BaAu2Ga2 [I4/mmm], neutral Ga vacancy, 25-atom cell; DFT (r2SCAN); density of states within about 0.4 eV of the Fermi level: 0.513 states/eV per atom
trigonal MoAs [#156], Si atom occupying an As lattice site (Si_{As}), sublattice concentration 1/18; r2SCAN+SOC; density of states within about 0.4 eV of the Fermi level: 0.459 states/eV per atom
rhombohedral Nb2HfTi2C5 [#160], neutral Nb-on-Ti antisite defect (Nb_{Ti}) (site 2 of 2), 40 atoms/cell; hybrid DFT (HSE06); density of states within about 0.4 eV of the Fermi level: 0.216 states/eV per atom
monoclinic TaHf7C6N2 [#8], neutral C vacancy (V_{C}) (site 4 of 6), 48 atoms/cell; hybrid DFT (HSE06); density of states within about 0.4 eV of the Fermi level: 0.157 states/eV per atom
rhombohedral Ta3Ti5C4 [#160]; TM (remark: doubtful: the average over energy may be far from the value at the Fermi level itself, and can even change the other way); density of states within about 0.4 eV of the Fermi level: 0.645 states/eV per atom
Nb2TaHfS8, Te atom occupying a S lattice site (Te_{S}) (next to 2 Nb and 1 Ta) in a sheet, sublattice concentration 1/24; rMS-RPBEl; density of states within about 0.4 eV of the Fermi level: 0.364 states/eV per atom
orthorhombic Au4Mg4Ba3 [#71]; HSEsol; density of states within about 0.4 eV of the Fermi level: 0.473 states/eV per atom
tetragonal Nb5Ba2O9 [#123], Ca atom occupying a Nb lattice site (Ca_{Nb}) (4-fold site), sublattice concentration 1/10; DFT (PBEsol); density of states within about 0.4 eV of the Fermi level: 0.279 states/eV per atom
tetragonal RhIrBaB2 [#119]; DFT-LDA; density of states within about 0.4 eV of the Fermi level: 0.265 states/eV per atom
hexagonal AlGaZr6 [#187], neutral Ga-on-Zr antisite defect (Ga_{Zr}) (site 1 of 2), 48 atoms/cell; DFT (PBEsol); density of states within about 0.4 eV of the Fermi level: 0.875 states/eV per atom
monoclinic TaZr2HfSe8 [#12], P atom occupying a Se lattice site (P_{Se}) (site 4 of 4), sublattice concentration 1/16; HSE06+D3(BJ); density of states within about 0.4 eV of the Fermi level: 0.233 states/eV per atom
rhombohedral Ni5Pd2 [#166], Co atom occupying a Ni lattice site (Co_{Ni}) (site 1 of 3), 5% Co doping; DFT (r2SCAN); density of states within about 0.4 eV of the Fermi level: 1.078 states/eV per atom; spin polarisation near the Fermi level: -72.97 %; net spin moment of the cell: 18.45 μB; largest spin moment on one atom: 2.031 μB
monoclinic Ga9Au10Zn2Sb9 [#8], middle dopant pair; hybrid DFT (HSE06); density of states within about 0.4 eV of the Fermi level: 0.310 states/eV per atom
tetragonal CuFeTa4 [#124], Al atom occupying a Fe lattice site (Al_{Fe}), sublattice concentration 1/4; WC; density of states within about 0.4 eV of the Fermi level: 0.993 states/eV per atom
YbAg2Si2 [I4/mmm], Pb substituting for Ag, 1 in 10; DFT (r2SCAN) (remark: doubtful: the average over energy may be far from the value at the Fermi level itself, and can even change the other way); density of states within about 0.4 eV of the Fermi level: 2.240 states/eV per atom
Ba3RuN3 [P63/m], neutral N vacancy, 28-atom cell; hybrid DFT (HSE06) (remark: doubtful: the cells may be in different spin or electronic states, so their differences needn't come from the stated change); density of states within about 0.4 eV of the Fermi level: 0.458 states/eV per atom